Simulation summary

the reaction CHCCHCHCCH* + O* → CHCCHCHCC* + OH* on Mo(111); rev-vdW-DF2 (remark: not checked against measurements); reaction energy at infinite separation of the adsorbed species: 0.36 eV
the reaction SiH2Br* → SiH2* + Br* on Si-terminated NbSi2(10-12); optB88-vdW//rev-vdW-DF2 (remark: not checked against measurements); reaction energy at infinite separation of the adsorbed species: -0.60 eV
reaction Ru(C6H6)(tmm)* + O* → Ru(CH2C(CH)CH2)(C6H6)* + OH* on Ru(0001), tmm: trimethylenemethane; r²SCAN+rVV10//rev-vdW-DF2 (remark: this method puts whole depositions too far uphill); reaction energy at infinite separation of the adsorbed species: -1.93 eV
WO3(ads) → WO2(ads) + O(ads) on the W(110) surface; r²SCAN+rVV10//rev-vdW-DF2 (remark: this method puts whole depositions too far uphill); reaction energy at infinite separation of the adsorbed species: -1.15 eV
H-covered Si(001)-2×1, with its top layer of Ge, reaction H* + H* → H2(g) (recombinative desorption) at the two atoms of one dimer (Ge-H and Ge-H), 2.36 nm² cell; HSE06-D3(BJ)//r²SCAN+rVV10 (remark: not checked against measurements); reaction energy ΔE_r to the isolated products: 1.53 eV; pre-desorption reaction energy (to adsorbed products): 1.43 eV; desorption energy E_des (gaseous product): 0.10 eV
the reaction SiHCl2* → SiCl2* + H* on Si-terminated Mo5Si3(110); r²SCAN+rVV10//rev-vdW-DF2 (remark: not checked against measurements); reaction energy at infinite separation of the adsorbed species: -0.10 eV
reaction Co(CH3N(CH3)CH2CHN(CH3)CH3)Cl* → Co(CH3N(CH3)CH2CHN(CH3)CH3)* + Cl* on Co(0001); r²SCAN+rVV10//rev-vdW-DF2 (remark: this method puts whole depositions too far uphill); reaction energy at infinite separation of the adsorbed species: -0.12 eV
amorphous Si3N4 with 4.3 NH2 and 4.3 NH per nm², reaction N-H* + MoO2Br2 → N-MoO2Br* + HBr at a full inhibitor layer of acetylacetone (enol) (bound by Hacac + NH2* → C5H7O2* + NH3; 3.4 per nm²), 1.16 nm² cell; r²SCAN+rVV10 (remark: not checked against measurements; its edge-sharing tetrahedra may be unusually reactive; one patch of a glass that a learned potential made; other bonds change too; the separated products may be too high; the slab has a lower form); ΔE_r for non-interacting reactants going to non-interacting products: 0.86 eV
amorphous Ta2O5 with 4.7 OH per 100 Å² of surface, reaction O-H* + Hf(NMe2)4 → O-Hf(NMe2)3* + HNMe2 (Hf(NMe2)4 = tetrakis(dimethylamido)hafnium) at a full inhibitor layer of trimethoxy(propyl)silane (bound by Si(nPr)(OMe)3 + H* → SiC5H13O2* + CH4O; 1.6 per nm²), less one molecule per cell,, 1.27 nm² cell; HSE06-D3(BJ)//r²SCAN+rVV10 (remark: not checked against measurements; one patch of a glass that a learned potential made; the slab has a lower form); reaction energy from the separated reactants to the adsorbed products: -2.81 eV; ΔE_r for non-interacting reactants going to non-interacting products: -1.92 eV
the reaction Rh(CH3)(PF3)2* → Rh(PF3)2* + CH3* on Rh(211); optB88-vdW//rev-vdW-DF2 (remark: this method puts whole depositions too far uphill); reaction energy at infinite separation of the adsorbed species: -0.79 eV
amorphous LaAlO3, reaction La-O + NH3 → La-NH2 + H-O of one molecule with one La-O bond, at one 2.59 Å bond picked as typical, with the attacked La bonded to 7 O, and the leaving O to 1 Al and 3 La at angles of 92°, 99° and 102° to the bond; r²SCAN on r²SCAN+rVV10 geometries (remark: the same calculation in r2SCAN+rVV10 missed its lab check on reaction energies; a learned potential made the glass; other bonds change too; the search is unsure in glasses with a metal); reaction energy relative to the gas-phase molecule and the pristine glass (negative = exothermic): 1.61 eV
clean Cu(111), reaction C2F3O2* → CF3* + CO2 at a full inhibitor layer of CF3COOH (bound by CF3COOH → C2O2F3* + ½ H2; 6.1 per nm²), 1.48 nm² cell; r²SCAN+rVV10 (remark: this method missed its lab check on layers' densities and losses; other bonds change too; the gaseous product is hardly bound there); reaction energy ΔE, products in the adsorbed state: 2.08 eV
amorphous SiO2 with 4.1 OH per 100 Å² of surface, reaction OH* + aniline → NHPh* + H2O, 1.45 nm² cell; ωB97M-V//r²SCAN+rVV10 (remark: not checked against measurements; one patch of a glass that a learned potential made; the slab has a lower form); ΔE_r for non-interacting reactants going to non-interacting products: 0.40 eV
clean monoclinic ZrO2(-111), reaction Hf(NMe2)3* → Hf(NMe2)2* + NMe2* (further dissociation; following Hf(NMe2)4 → Hf(NMe2)3* + NMe2*; the grafted Hf is bonded to three O of the surface), 1.33 nm² cell; rev-vdW-DF2//r²SCAN+rVV10 (remark: not checked against measurements); energy change of the reaction: 1.28 eV
amorphous HfO2 with 6.7 OH per nm², reaction O-H* + Ru(C6H6)(chd) → O-Ru(C6H6)(chd·H)* (Ru(C6H6)(chd) = (benzene)(1,3-cyclohexadiene)ruthenium), 1.19 nm² cell; optB88-vdW//r²SCAN+rVV10 (remark: not checked against measurements; one patch of a glass that a learned potential made); reaction energy from the separated reactants to the adsorbed products: -0.85 eV
the reaction star-C4* → CCC* + C* on Al-terminated RuAl(100), star-C4: three bare carbon atoms around a fourth; rev-vdW-DF2 (remark: not checked against measurements); reaction energy at infinite separation of the adsorbed species: -1.18 eV
bond-breaking step that turns adsorbed HCO into adsorbed CH plus oxygen adatom on Co/Si-terminated CoSi(100); r²SCAN+rVV10//rev-vdW-DF2 (remark: not checked against measurements; the slab's lower magnetic state isn't used); reaction energy at infinite separation of the adsorbed species: -0.56 eV
step in which adsorbed WOF4 and adsorbed SiI3 react to give adsorbed WOF3 and adsorbed SiFI3 on Si-terminated tetragonal WSi2(112); optB88-vdW//rev-vdW-DF2 (remark: this method puts whole depositions too far uphill); reaction energy at infinite separation of the adsorbed species: -0.87 eV
surface reaction cyclo[C(CH3)(SiI3)CHCHCHCH](ads) → cyclo[C(CH3)(SiI2)CHCHCHCH](ads) + I(ads) on PtSi(011) (Si termination, b < a < c setting); r²SCAN+rVV10//rev-vdW-DF2 (remark: not checked against measurements); reaction energy at infinite separation of the adsorbed species: -1.88 eV
decomposition of SiCl3OCH(CH3)2* into CH3CH(CH3)O* + SiCl3* on the Si-terminated (021) facet of TiSi2 in the C49 structure (cell axes a < c < b); r²SCAN+rVV10//rev-vdW-DF2 (remark: not checked against measurements); reaction energy at infinite separation of the adsorbed species: -1.06 eV
Si(100)-(2×1), with one Br on each dimer atom, etch step (*Si)2SiBr2 → the surface without it + SiBr2(g) (SiBr2 leaving; once the site has reacted with 1 Br2), 1.18 nm² cell; RPBE//r²SCAN+rVV10 (remark: r2SCAN+rVV10 missed its lab check on desorption; includes the strain of a crowded layer; one ligand starts as a bridge to another atom); overall reaction energy to the desorbed products: -1.30 eV
amorphous Al2O3 with 7.2 OH per 100 Å² of surface, reaction O-H* + SiMe2(C2H4CF3)(NMe2) → O-SiMe2(C2H4CF3)* + HNMe2 (SiMe2(C2H4CF3)(NMe2) = (dimethylamino)dimethyl(3,3,3-trifluoropropyl)silane), 1.11 nm² cell; HSE06-D3(BJ)//r²SCAN+rVV10 (remark: not checked against measurements; one patch of a glass that a learned potential made; the slab has a lower form); ΔE_r for non-interacting reactants going to non-interacting products: -1.23 eV
CHCHCHC(ads) → CCHCHC(ads) + H(ads) on the Ir(111) surface; r²SCAN+rVV10//rev-vdW-DF2 (remark: not checked against measurements); reaction energy at infinite separation of the adsorbed species: -0.36 eV
reaction Co(EtCp)2* → Co(cyclo[C(CHCH3)CHCHCHCH])(EtCp)* + H* on Si-terminated CoSi2(111); RPBE//rev-vdW-DF2 (remark: this method puts whole depositions too far uphill); reaction energy at infinite separation of the adsorbed species: 0.29 eV